When Re solute in iridium oxide (IrO2) in P42/mnm, #136 (Δμi ≤ 0 and vacancy E_f ≥ 0 as the only bounds on the rich limits, no limits from other compounds) is calculated with PBEsol on r2SCAN geometries (remark: the same calculation in r2SCAN missed its lab check; this route is in doubt), the Q (V_Ir mechanism, equilibrium, Ir-rich, from the most stable site) is 6.90 eV and the activation energy for Ir-vacancy-mediated diffusion at equilibrium under O-rich conditions, referenced to the most stable site is 4.25 eV.